Mn8Ge [I4/mmm] (biaxially strained by +0.8% in the (001) plane) was studied in r2SCAN meta-GGA, where its average volume per atom equals 11 Å^3/atom.